{"compound": "indium zinc oxide (amorphous, 2 In per 1 Zn)", "system": "In atom (bonded to 4 O; 2.57 Å from the defect) at interstitial H (charge +1; as a hydroxyl; nearest metals In at 2.6 Å, In at 2.6 Å, In at 2.6 Å, In at 2.7 Å and Zn at 2.8 Å)", "method": "HSE06 on r2SCAN geometries", "remark": "such values missed their lab check, which had only other elements; a learned potential made the glass; includes a lasting rearrangement of the glass; the sign means little, as η is near 1", "quadrupole coupling C_Q of ¹¹⁵In [MHz]": -423}
{"compound": "In-Ga-Zn oxide (amorphous, 3:1:1 metal atomic ratio)", "system": "In atom (bonded to 6 O; 3.97 Å from the defect) at interstitial H (charge -1; as H on metal; nearest metals Ga at 1.8 Å, In at 1.9 Å, Zn at 3.0 Å, In at 3.4 Å and In at 3.4 Å)", "method": "HSE06 on r2SCAN geometries", "remark": "such values missed their lab check, which had only other elements; a learned potential made the glass; usually not the lowest form at this charge", "quadrupole coupling C_Q of ¹¹⁵In [MHz]": 124}
{"compound": "indium gallium oxide (amorphous, 1 In per 1 Ga)", "system": "In atom (bonded to 5 O at 2.05 to 2.37 Å) (the higher in coupling of 2 such), defect-free, quenched sample 8", "method": "LAK on r2SCAN geometries", "remark": "such values missed their lab check, which had only other elements; a learned potential made the glass", "quadrupole coupling C_Q of ¹¹⁵In [MHz]": 334}
{"compound": "In-Ga-Zn oxide (amorphous, 2:1:2 metal atomic ratio)", "system": "In atom (with a share of the trapped electrons; neighbours O at 2.07, 2.22, 2.27 and 2.46 Å; nearest metal In at 2.87 Å; 2.97 Å from the defect) at interstitial H (charge -1; as a hydroxyl; nearest metals Zn at 2.5 Å, In at 2.8 Å, In at 3.0 Å, In at 3.1 Å and Zn at 3.2 Å)", "method": "HSE06 on r2SCAN geometries", "remark": "such values missed their lab check, which had only other elements; a learned potential made the glass; metals trap two of the electrons, and in HSE06 such forms are almost never as stable as charge +1", "quadrupole coupling C_Q of ¹¹⁵In [MHz]": -345, "field-gradient asymmetry η": 0.17}
{"compound": "amorphous In-Zn oxide (In:Zn = 5:1)", "system": "In atom (bonded to 6 O at 2.12 to 2.34 Å) (the 3rd highest in coupling of 3 such), defect-free, quenched sample 4", "method": "r2SCAN with semicore states", "remark": "such values missed their lab check, which had only other elements; a learned potential made the glass; the sign means little, as η is near 1", "quadrupole coupling C_Q of ¹¹⁵In [MHz]": -193}
{"compound": "amorphous In-Zn oxide (In:Zn = 1:1)", "system": "In atom (bonded to 5 O; 3.98 Å from the defect) at an O vacancy (charge +2; the missing O was bonded to 4 In; nearest metals In at 2.2 Å, In at 2.3 Å, In at 2.4 Å, In at 2.8 Å and Zn at 3.2 Å)", "method": "LAK on r2SCAN geometries", "remark": "such values missed their lab check, which had only other elements; a learned potential made the glass", "quadrupole coupling C_Q of ¹¹⁵In [MHz]": 221}
{"compound": "amorphous In-Ga-Zn oxide (In:Ga:Zn = 1:4:1)", "system": "In atom (bonded to 5 O at 2.05 to 2.39 Å), defect-free, quenched sample 8", "method": "r2SCAN with semicore states", "remark": "such values missed their lab check, which had only other elements; a learned potential made the glass", "quadrupole coupling C_Q of ¹¹⁵In [MHz]": -205}
{"compound": "indium gallium oxide (amorphous, 1 In per 2 Ga)", "system": "In atom (with a share of the trapped electrons; neighbours O at 2.19, 2.19, 2.27, 2.36 and 2.40 Å; nearest metal Ga at 2.74 Å; 2.23 Å from the defect) at an O vacancy holding one H (charge -1; as H on metal; the missing O was bonded to 1 In and 2 Ga; nearest metals Ga at 1.7 Å, Ga at 1.9 Å, In at 2.2 Å, In at 3.2 Å and Ga at 3.5 Å)", "method": "DFT (r2SCAN)", "remark": "such values missed their lab check, which had only other elements; a learned potential made the glass; the structure isn't a minimum in HSE06; metals trap two of the electrons, and in HSE06 such forms are almost never as stable as charge +1", "quadrupole coupling C_Q of ¹¹⁵In [MHz]": -125, "field-gradient asymmetry η": 0.59}
{"compound": "amorphous In-Ga-Zn oxide (In:Ga:Zn = 10:1:1)", "system": "In atom (bonded to 6 O; 3.49 Å from the defect) at interstitial H (charge -1; as a hydroxyl; nearest metals Ga at 2.5 Å, In at 2.7 Å, In at 2.9 Å, In at 2.9 Å and In at 2.9 Å)", "method": "LAK on r2SCAN geometries", "remark": "such values missed their lab check, which had only other elements; a learned potential made the glass; metals trap two of the electrons, and in HSE06 such forms are almost never as stable as charge +1", "quadrupole coupling C_Q of ¹¹⁵In [MHz]": 233}
{"compound": "In-Ga-Zn oxide (amorphous, 3:2:1 metal atomic ratio)", "system": "In atom (bonded to 6 O at 2.08 to 2.54 Å), defect-free, quenched sample 8", "method": "r2SCAN with semicore states", "remark": "such values missed their lab check, which had only other elements; a learned potential made the glass", "quadrupole coupling C_Q of ¹¹⁵In [MHz]": 291}
{"compound": "indium zinc oxide (amorphous, 1 In per 3 Zn)", "system": "In atom (bonded to 5 O; 2.98 Å from the defect) at an O vacancy holding two H (charge +2; as one H on metal and a hydroxyl; the missing O was bonded to 1 In and 3 Zn; nearest metals In at 1.9 Å, Zn at 2.2 Å, Zn at 2.2 Å, Zn at 2.3 Å and In at 3.3 Å)", "method": "HSE06 on r2SCAN geometries", "remark": "such values missed their lab check, which had only other elements; a learned potential made the glass; the sign means little, as η is near 1", "quadrupole coupling C_Q of ¹¹⁵In [MHz]": 87}
{"compound": "amorphous In-Zn oxide (In:Zn = 1:2)", "system": "In atom (bonded to 5 O; 3.68 Å from the defect) at an O vacancy holding one H (charge +1; as H on metal; the missing O was bonded to 3 Zn; nearest metals Zn at 1.7 Å, Zn at 1.8 Å, Zn at 2.7 Å, Zn at 2.9 Å and Zn at 3.2 Å)", "method": "DFT (r2SCAN)", "remark": "such values missed their lab check, which had only other elements; a learned potential made the glass", "quadrupole coupling C_Q of ¹¹⁵In [MHz]": 290, "field-gradient asymmetry η": 0.89}
{"compound": "In-Ga-Zn oxide (amorphous, 2:1:3 metal atomic ratio)", "system": "In atom (neighbours O at 2.11, 2.14, 2.18, 2.18, 2.43 and 2.58 Å; nearest metal Zn at 3.20 Å; 2.19 Å from the defect) at an O vacancy (charge +2; the missing O was bonded to 3 In and 1 Zn; nearest metals In at 2.2 Å, Zn at 2.4 Å, In at 2.4 Å, In at 2.5 Å and Zn at 2.8 Å)", "method": "HSE06 on r2SCAN geometries", "remark": "such values missed their lab check, which had only other elements; a learned potential made the glass", "quadrupole coupling C_Q of ¹¹⁵In [MHz]": 126, "field-gradient asymmetry η": 0.53}
{"compound": "amorphous In₂O₃", "system": "In atom (bonded to 6 O; 3.11 Å from the defect) at interstitial H (charge -1; as a hydroxyl; nearest metals In at 2.3 Å, In at 2.6 Å, In at 2.7 Å, In at 2.9 Å and In at 3.0 Å)", "method": "HSE06 on r2SCAN geometries", "remark": "such values missed their lab check, which had only other elements; a learned potential made the glass; metals trap two of the electrons, and in HSE06 such forms are almost never as stable as charge +1; includes a lasting rearrangement of the glass", "quadrupole coupling C_Q of ¹¹⁵In [MHz]": 163}
{"compound": "amorphous In-Ga oxide (In:Ga = 1:5)", "system": "In atom (bonded to 6 O; 3.70 Å from the defect) at an O vacancy with one H 3.2 Å away (charge -1; as H on metal; the missing O was bonded to 3 Ga; the metals nearest to the vacant site are Ga at 1.6 Å, In at 1.8 Å, Ga at 2.1 Å, Ga at 3.1 Å and Ga at 3.4 Å)", "method": "DFT (r2SCAN)", "remark": "such values missed their lab check, which had only other elements; a learned potential made the glass; metals trap two of the electrons, and in HSE06 such forms are almost never as stable as charge +1; the sign means little, as η is near 1", "quadrupole coupling C_Q of ¹¹⁵In [MHz]": 221, "field-gradient asymmetry η": 0.93}
{"compound": "In-Ga-Zn oxide (amorphous, 2:3:1 metal atomic ratio)", "system": "In atom (bonded to 5 O; to 6 O without the defect; 3.16 Å from the defect) at interstitial H (charge -1; as a hydroxyl; nearest metals In at 2.6 Å, In at 2.7 Å, In at 2.7 Å, In at 2.8 Å and In at 2.9 Å)", "method": "DFT (r2SCAN)", "remark": "such values missed their lab check, which had only other elements; a learned potential made the glass; it may ionize in a larger cell; metals trap two of the electrons, and in HSE06 such forms are almost never as stable as charge +1; includes a lasting rearrangement of the glass; the sign means little, as η is near 1", "quadrupole coupling C_Q of ¹¹⁵In [MHz]": 179, "field-gradient asymmetry η": 0.95}
{"compound": "indium gallium oxide (amorphous, 2 In per 1 Ga)", "system": "In atom (bonded to 5 O; to 6 O without the defect; 2.35 Å from the defect) at an O vacancy holding one H (charge -1; as H on metal; the missing O was bonded to 2 In and 1 Ga; nearest metals Ga at 1.9 Å, In at 2.1 Å, In at 2.3 Å, In at 3.2 Å and Ga at 3.3 Å)", "method": "LAK on r2SCAN geometries", "remark": "such values missed their lab check, which had only other elements; a learned potential made the glass; metals trap two of the electrons, and in HSE06 such forms are almost never as stable as charge +1", "quadrupole coupling C_Q of ¹¹⁵In [MHz]": 187}
{"compound": "indium gallium oxide (amorphous, 3 In per 1 Ga)", "system": "In atom (bonded to 6 O and 1 H; to 6 O without the defect; 2.32 Å from the defect) at interstitial H (charge -1; as H on metal; nearest metals In at 1.8 Å, In at 2.3 Å, Ga at 2.4 Å, Ga at 2.6 Å and Ga at 2.9 Å)", "method": "DFT (r2SCAN)", "remark": "such values missed their lab check, which had only other elements; a learned potential made the glass; it may ionize in a larger cell; usually not the lowest form at this charge", "quadrupole coupling C_Q of ¹¹⁵In [MHz]": 248, "field-gradient asymmetry η": 0.36}
{"compound": "In-Ga-Zn oxide (amorphous, 4:1:1 metal atomic ratio)", "system": "In atom (with a share of the trapped electrons; neighbours O at 2.07, 2.22, 2.26 and 2.28 Å; nearest metal In at 2.83 Å; 1.9 Å from the defect) at an O vacancy holding one H (charge -1; as H on metal; the missing O was bonded to 3 In and 1 Zn; nearest metals In at 1.9 Å, Zn at 2.2 Å, In at 2.3 Å, In at 2.5 Å and Ga at 3.2 Å)", "method": "DFT (r2SCAN)", "remark": "such values missed their lab check, which had only other elements; a learned potential made the glass; it may ionize in a larger cell; metals trap two of the electrons, and in HSE06 such forms are almost never as stable as charge +1", "quadrupole coupling C_Q of ¹¹⁵In [MHz]": -344, "field-gradient asymmetry η": 0.50}
{"compound": "In-Ga-Zn oxide (amorphous, 2:1:1 metal atomic ratio)", "system": "In atom (bonded to 5 O; 3.90 Å from the defect) at an O vacancy with one H 2.3 Å away (charge -1; as H on metal; the missing O was bonded to 1 In, 1 Ga and 1 Zn; the metals nearest to the vacant site are Ga at 1.6 Å, In at 1.8 Å, Zn at 2.6 Å, Zn at 2.9 Å and Ga at 3.4 Å)", "method": "HSE06 on r2SCAN geometries", "remark": "such values missed their lab check, which had only other elements; a learned potential made the glass; metals trap two of the electrons, and in HSE06 such forms are almost never as stable as charge +1", "quadrupole coupling C_Q of ¹¹⁵In [MHz]": -332}
{"compound": "amorphous In-Ga-Zn oxide (In:Ga:Zn = 5:1:3)", "system": "In atom (bonded to 5 O at 2.06 to 2.20 Å), defect-free, quenched sample 5", "method": "LAK on r2SCAN geometries", "remark": "such values missed their lab check, which had only other elements; a learned potential made the glass", "quadrupole coupling C_Q of ¹¹⁵In [MHz]": 296}
{"compound": "amorphous InGaZnO₄", "system": "In atom (neighbours O at 2.15, 2.17, 2.19, 2.40 and 2.59 Å; H at 1.71 Å; nearest metal Zn at 3.00 Å; 1.71 Å from the defect) at an O vacancy holding one H (charge -1; as H on metal; the missing O was bonded to 1 In and 2 Ga; nearest metals Ga at 1.7 Å, Ga at 1.8 Å, In at 2.4 Å, Zn at 2.8 Å and Zn at 3.2 Å)", "method": "DFT (r2SCAN)", "remark": "such values missed their lab check, which had only other elements; a learned potential made the glass; metals trap two of the electrons, and in HSE06 such forms are almost never as stable as charge +1", "quadrupole coupling C_Q of ¹¹⁵In [MHz]": -451, "field-gradient asymmetry η": 0.66}
{"compound": "amorphous In-Ga-Zn oxide (In:Ga:Zn = 5:1:6)", "system": "In atom (bonded to 5 O; 3.81 Å from the defect) at interstitial H (charge +1; as a hydroxyl; nearest metals Zn at 2.5 Å, Zn at 2.5 Å, Zn at 2.5 Å, Zn at 2.6 Å and Zn at 2.8 Å)", "method": "HSE06 on r2SCAN geometries", "remark": "such values missed their lab check, which had only other elements; a learned potential made the glass; includes a lasting rearrangement of the glass", "quadrupole coupling C_Q of ¹¹⁵In [MHz]": 196}
{"compound": "In-Ga-Zn oxide (amorphous, 1:1:4 metal atomic ratio)", "system": "In atom (bonded to 4 O; 3.25 Å from the defect) at an O vacancy holding one H (charge -1; as H on metal; the missing O was bonded to 1 In, 1 Ga and 2 Zn; nearest metals Ga at 1.9 Å, Zn at 2.1 Å, In at 2.4 Å, Zn at 2.6 Å and In at 3.3 Å)", "method": "HSE06 on r2SCAN geometries", "remark": "such values missed their lab check, which had only other elements; a learned potential made the glass; it may ionize in a larger cell; metals trap two of the electrons, and in HSE06 such forms are almost never as stable as charge +1; the sign means little, as η is near 1", "quadrupole coupling C_Q of ¹¹⁵In [MHz]": 122}
{"compound": "In-Ga-Zn oxide (amorphous, 3:1:2 metal atomic ratio)", "system": "In atom (bonded to 6 O; to 5 O without the defect; 3.75 Å from the defect) at an O vacancy (charge 0; the missing O was bonded to 4 In; nearest metals In at 2.0 Å, In at 2.1 Å, In at 2.2 Å, In at 2.6 Å and Ga at 3.5 Å)", "method": "LAK on r2SCAN geometries", "remark": "such values missed their lab check, which had only other elements; a learned potential made the glass; includes a lasting rearrangement of the glass", "quadrupole coupling C_Q of ¹¹⁵In [MHz]": -203}